First-principles data

| Formula | Symmetry | Theory | Result |
|---|---|---|---|
| SrCu3AuSb2 | No. 160 | MACE-MPA-0 (machine-learned potential) | c11 109.4 GPa; c12 50.51 GPa; c13 45.63 GPa; c33 82.50 GPa; c44 -14.33 GPa |
| PbLaAlO4 | No. 107 | GGA-PBEsol | Debye temperature from elastic constants 394.6 K |